| compound | space group | system | theory | result |
|---|---|---|---|---|
| Ga2TeSe | P-6m2 | -3% uniaxial strain along [1-100], other dimensions held | PBE+D3(BJ) | effective mass of electrons 0.08 m0 |
| Ge2COS | Cc | -1.5% biaxial strain in the (001) plane | DFT (PBEsol) | computed Eg^dir 1.682 eV |